{"compound": "Zn2AgBa3", "space_group": "P4/mmm, No. 123", "method": "DFT (r2SCAN)", "L* (CIELAB colour)": 75, "a* (CIELAB colour)": -3, "CIE b*": -8, "C*": 8}
{"compound": "PdAsSe", "space_group": "P213", "method": "DFT (r2SCAN)", "L* (CIELAB colour)": 72, "a* (CIELAB colour)": 1, "CIE b*": -3, "C*": 3}
{"compound": "CoFe2Si", "space_group": "Pmmm, No. 47", "method": "DFT (r2SCAN)", "L* (CIELAB colour)": 78, "a* (CIELAB colour)": 4, "CIE b*": 2, "C*": 4}
{"compound": "Ta3Sb2S6", "space_group": "P63/mcm, No. 193", "method": "DFT (r2SCAN)", "L* (CIELAB colour)": 67, "a* (CIELAB colour)": 2, "CIE b*": 4, "C*": 5}
{"compound": "Y6Mg23Ga", "space_group": "Fm-3m", "method": "DFT (r2SCAN)", "L* (CIELAB colour)": 86, "a* (CIELAB colour)": -1, "CIE b*": -1, "C*": 2}
{"compound": "Y5SbS4", "space_group": "Immm, No. 71", "method": "DFT (r2SCAN)", "L* (CIELAB colour)": 62, "a* (CIELAB colour)": 25, "CIE b*": 25, "C*": 36}
{"compound": "Zn3Pt4Hf2", "space_group": "C2/m, No. 12", "method": "DFT (r2SCAN)", "L* (CIELAB colour)": 78, "a* (CIELAB colour)": 3, "CIE b*": 6, "C*": 7}
{"compound": "Ni6Ti2Zr", "space_group": "P-1, No. 2", "method": "DFT (r2SCAN)", "L* (CIELAB colour)": 77, "a* (CIELAB colour)": 0.00, "CIE b*": -8, "C*": 8}
{"compound": "Ga4Au3CuY2", "space_group": "P-4m2, No. 115", "method": "DFT (r2SCAN)", "L* (CIELAB colour)": 78, "a* (CIELAB colour)": 2, "CIE b*": 9, "C*": 9}
{"compound": "Ag4SnTe5", "space_group": "I4/m", "method": "r²SCAN+rVV10", "L* (CIELAB colour)": 73, "a* (CIELAB colour)": 4, "CIE b*": 15, "C*": 15}
{"compound": "YAg8Ga4", "space_group": "I4/mmm", "method": "DFT (r2SCAN)", "L* (CIELAB colour)": 86, "a* (CIELAB colour)": 1, "CIE b*": 6, "C*": 6}
{"compound": "Ga4Pt2La3", "space_group": "C2/m, No. 12", "method": "DFT (r2SCAN)", "L* (CIELAB colour)": 78, "a* (CIELAB colour)": 0.00, "CIE b*": 5, "C*": 5}
{"compound": "CuRh2Fe", "space_group": "Fm-3m, No. 225", "method": "DFT (r2SCAN)", "L* (CIELAB colour)": 85, "a* (CIELAB colour)": 0.00, "CIE b*": 0.00, "C*": 0.00}
{"compound": "Sr4Cu3Ag", "space_group": "Pmm2", "method": "DFT (r2SCAN)", "L* (CIELAB colour)": 83, "a* (CIELAB colour)": -2, "CIE b*": 11, "C*": 11}
{"compound": "AgCoCa2N", "space_group": "P4/mmm, No. 123", "method": "DFT (r2SCAN)", "L* (CIELAB colour)": 72, "a* (CIELAB colour)": 2, "CIE b*": 0.00, "C*": 2}
{"compound": "Pt3Pd2Sr", "space_group": "P6/mmm, No. 191", "method": "DFT (r2SCAN)", "L* (CIELAB colour)": 84, "a* (CIELAB colour)": 0.00, "CIE b*": 1, "C*": 1}
{"compound": "CuTe (copper(II) telluride)", "space_group": "P4/nmm, No. 129", "method": "r²SCAN+rVV10", "L* (CIELAB colour)": 80, "a* (CIELAB colour)": 2, "CIE b*": 63, "C*": 63}
{"compound": "IrSn4", "space_group": "I41/acd", "method": "DFT (r2SCAN)", "L* (CIELAB colour)": 81, "a* (CIELAB colour)": 0.00, "CIE b*": -1, "C*": 1}
{"compound": "Al2AuPdSr", "space_group": "P4/nmm, No. 129", "method": "DFT (r2SCAN)", "L* (CIELAB colour)": 88, "a* (CIELAB colour)": -2, "CIE b*": 5, "C*": 5}
{"compound": "ScHf2Zn6", "space_group": "P6/mmm", "method": "DFT (r2SCAN)", "L* (CIELAB colour)": 74, "a* (CIELAB colour)": 2, "CIE b*": 7, "C*": 7}
{"compound": "Co2TaB2", "space_group": "I4/mmm, No. 139", "method": "DFT (r2SCAN)", "L* (CIELAB colour)": 79, "a* (CIELAB colour)": 1, "CIE b*": 5, "C*": 6}
{"compound": "InMgGe", "space_group": "P-62m, No. 189", "method": "DFT (r2SCAN)", "L* (CIELAB colour)": 88, "a* (CIELAB colour)": -1, "CIE b*": -1, "C*": 1}
{"compound": "BiCaBa", "space_group": "P4/nmm, No. 129", "method": "r²SCAN+rVV10", "L* (CIELAB colour)": 65, "a* (CIELAB colour)": -2, "CIE b*": -7, "C*": 7}
{"compound": "Bi3Sc4Te", "space_group": "Cmmm, No. 65", "method": "r²SCAN+rVV10", "L* (CIELAB colour)": 71, "a* (CIELAB colour)": 0.00, "CIE b*": -1, "C*": 1}
{"compound": "GaZnCa3", "space_group": "Cmcm, No. 63", "method": "DFT (r2SCAN)", "L* (CIELAB colour)": 82, "a* (CIELAB colour)": 2, "CIE b*": 10, "C*": 10}
{"compound": "Ni2NbTi2", "space_group": "P4/mbm, No. 127", "method": "DFT (r2SCAN)", "L* (CIELAB colour)": 80, "a* (CIELAB colour)": 2, "CIE b*": 1, "C*": 2}
{"compound": "Pd4LaB", "space_group": "P6/mmm, No. 191", "method": "DFT (r2SCAN)", "L* (CIELAB colour)": 80, "a* (CIELAB colour)": -2, "CIE b*": 4, "C*": 5}
{"compound": "Pd8Bi2Se", "space_group": "C2/m", "method": "DFT (r2SCAN)", "L* (CIELAB colour)": 80, "a* (CIELAB colour)": -1, "CIE b*": 4, "C*": 4}
{"compound": "MgNi5Zn4", "space_group": "P4/mmm", "method": "DFT (r2SCAN)", "L* (CIELAB colour)": 80, "a* (CIELAB colour)": -2, "CIE b*": 15, "C*": 15}
{"compound": "ZrPd5Pt2", "space_group": "Pbam", "method": "DFT (r2SCAN)", "L* (CIELAB colour)": 84, "a* (CIELAB colour)": 0.00, "CIE b*": 5, "C*": 5}
{"compound": "Ru2VTa", "space_group": "P4/mmm, No. 123", "method": "DFT (r2SCAN)", "L* (CIELAB colour)": 81, "a* (CIELAB colour)": 1, "CIE b*": -3, "C*": 3}
{"compound": "Sn3SrBa4O12", "space_group": "Im-3m, No. 229", "method": "DFT (r2SCAN)", "L* (CIELAB colour)": 30, "a* (CIELAB colour)": 0.00, "CIE b*": -8, "C*": 8}